Calculated properties

Formula  Space group  Case  Theory  avg. mh* at the HSE06 level [m₀]
Ga2Ag2Se3S  #5  -  HSE06 with spin-orbit coupling where it matters, averaged at 300 K, over all directions  0.64
AgCdAlTe3  C2221  carriers: holes  HSE06 with spin-orbit coupling where it matters, averaged at 300 K, over all directions  0.59
MgAg2GeO4  #82  -  HSE06 with spin-orbit coupling where it matters, averaged at 300 K, over all directions  3.28
In3AsTe3  #8  carriers: both  HSE06 with spin-orbit coupling where it matters, averaged at 300 K, over all directions  0.37
MgTl2SiSe4  #121  -  HSE06 with spin-orbit coupling where it matters, averaged at 300 K, over all directions  0.57
Be2SnSiAs4  I-4  -  HSE06 with spin-orbit coupling where it matters, averaged at 300 K, over all directions  0.32
Zn2HgSe3  #9  -  HSE06 with spin-orbit coupling where it matters, averaged at 300 K, over all directions  0.63
SnZn2SiP4  #82  -  HSE06 with spin-orbit coupling where it matters, averaged at 300 K, over all directions  0.56